* a-In–Ga–Zn–O with cation ratio In:Ga:Zn = 3:2:1, In atom (bonded to 5 O at 2.07 to 2.19 Å), defect-free, quenched sample 1: r2SCAN with semicore states (remark: such values missed their lab check, which had only other elements; a learned potential made the glass) ¹¹⁵In quadrupolar coupling constant C_Q 217 MHz